Simulation summary

Crystal	Symmetry	Case	Method	Interatomic distance of the most elongated Be-O neighbor pair at 17.5% applied shear strain [Å]	Interatomic distance of the most elongated Be-O neighbor pair at 21% applied shear strain [Å]	Interatomic distance of the most elongated Be-O neighbor pair at 24.5% applied shear strain [Å]	Interatomic distance of the most elongated Be-O neighbor pair at 28% applied shear strain [Å]	Interatomic distance of the most elongated Be-O neighbor pair at 31.5% applied shear strain [Å]	Interatomic distance of the most elongated Be-O neighbor pair at 35% applied shear strain [Å]
BeO	No. 186	wurtzite phase, under pure shear stress on the (10-10) plane in the [-12-10] direction	r2SCAN	1.710	1.725	1.741	1.756	1.770	1.784